Calculated properties

formula	space group	method	result
PdPb2	I4/mcm	r2SCAN	volumetric mass density 12.15 g/cm3; formation energy with respect to competing phases 0 meV/atom; cohesive energy (E_coh) 3.45 eV/atom; N(E_F) 0.53 per eV per atom
ReBe₂KN₄	P3, trigonal	r²SCAN+rVV10	volumetric mass density 3.87 g/cm3; formation energy with respect to competing phases 116 meV/atom; cohesive energy (E_coh) 5.10 eV/atom
Ni₂Fe₄K₃As₆	C2/m, monoclinic	r2SCAN	volumetric mass density 4.85 g/cm3; cohesive energy (E_coh) 3.58 eV/atom; N(E_F) 0.41 per eV per atom
PdW₃Ta₅Se	P4/nmm, tetragonal	PBE	volumetric mass density 15.28 g/cm3; formation energy with respect to competing phases 1 meV/atom; cohesive energy (E_coh) 7.46 eV/atom; N(E_F) 0.49 per eV per atom